| Compound | Symmetry | Case | Theory | Remark | Result | expt. |
|---|---|---|---|---|---|---|
| TiMo3S4Te4 | P3m1 | +1% uniaxial strain along [11-20] | N12-SX | - | theoretical VBM–CBM gap 0.0 eV | - |
| SrCoO$_6$I | P312, trigonal | - | RPA@r2SCAN | - | formation energy per atom -1.4 eV/atom | - |
| CrNi$_4$ | I4/m, tetragonal | on the lattice of WNi4 | r2SCAN | - | DOS near E$_F$ (about ±0.2 eV) 1.313 states/eV per atom | - |
| Fr$_2$AsCl$_5$ | I4mm, tetragonal | +0.75% biaxial strain in the (001) plane | HSE06 | - | theoretical VBM–CBM gap 4.2 eV | - |
| Bi3SbS4Br4 | P1 | - | r2SCAN+D3(BJ) | - | longest Sb–X distance (X = first-shell neighbor) 2.548 angstrom | - |
| ZnHgSe2 | Cm | +2% uniaxial strain along [001] | TPSSh | - | theoretical minimum direct band gap 0.651 eV; E(ε) − E(0) 1.025 meV atom⁻¹; tension-positive uniaxial stress 1.067 GPa | - |
| Zr2PdAu | P4/mmm | - | PET-MAD-S 1.6 (machine-learned potential) | - | lowest optical-branch frequency at the BZ center (negative for an imaginary mode) 65.11 1/cm | - |
| zinc metagermanate | Amm2, orthorhombic | +1.6% uniaxial strain along [010] | r2SCAN | - | total (electronic + ionic) dielectric constant 7 | - |
| CsRb$_5$C$_2$O$_6$F$_2$ | Pm, monoclinic | - | HISS+SOC | - | volume per atom 20 Å³ per atom | - |
| InScCu$_2$ | Immm, orthorhombic | - | r2SCAN | - | DOS near E$_F$ (about ±0.4 eV) 0.351 states/eV per atom; frequency of the highest optical mode at Γ in the computed cell 237.3 1/cm | - |
| Ba$_2$AgAuP$_2$ | P$\bar{6}$m2, hexagonal | - | PBEsol | - | incompressibility 63 GPa | - |
| Cu$_3$VSe$_3$Te | R3m, rhombohedral | - | LDA+U | - | incompressibility 40 GPa | - |
| CaZn$_2$Al$_2$ | Fmmm, orthorhombic | - | HSE06 | - | DOS near E$_F$ (about ±0.4 eV) 0.312 states/eV per atom | - |
| CuAu2Zn | I-4m2 | - | r2SCAN | - | formation energy per atom -0.1 eV/atom | - |
| Mg$_2$Hf$_3$Cu | P4/mmm, tetragonal | - | MACE-MPA-0 (machine-learned potential) | without LO-TO splitting | maximum zone-center phonon frequency (no LO-TO splitting) 227 1/cm | - |
| CoBi | P6$_3$/mmc, hexagonal | on the lattice of CoSb | LDA | - | DOS near E$_F$ (about ±0.2 eV) 0.594 states/eV per atom; average Fermi velocity 5.475 10⁵ m/s; largest local spin magnetic moment μ$_{spin}$ 0.000 μB | - |
| Ga2AlInAs3Sb | Cm | +2% biaxial strain in the (100) plane, other dimensions held | revTPSS | doubtful: the gap is so narrow that the bands may be crossed or inverted | theoretical minimum direct band gap 0.129 eV | - |
| Mg$_2$NiAu$_4$ | I4/mmm, tetragonal | - | optB86b-vdW | - | formation energy per atom -0.3 eV/atom | - |
| WC-type molybdenum mononitride | - | - | HSE06 | without LO-TO splitting | maximum zone-center phonon frequency (no LO-TO splitting) 523 1/cm | - |
| Nb5Fe | P4/mmm | -0.8% biaxial strain in the (001) plane | MEAM (force field) | - | volume per atom 17 Å³ per atom | - |
| MgHg2S3 | Immm | - | r2SCAN | - | volume per atom 20 Å³ per atom | - |
| FeSi2 | P42/mnm | on the lattice of FeGe2 | AM05+SOC | doubtful: the gap is so narrow that the bands may be crossed or inverted | theoretical minimum direct band gap 0.827 eV | unstrained FeSi2 (β, Cmce): smallest direct gap 0.85 eV (298 K, optical measurements) |
| In$_3$C$_2$ | R$\bar{3}$m, rhombohedral | - | r2SCAN | - | theoretical VBM–CBM gap 0.0 eV | - |
| BaPt$_2$Cu$_3$ | P6/mmm, hexagonal | - | SG4 | - | DOS near E$_F$ (about ±0.2 eV) 0.334 states/eV per atom | - |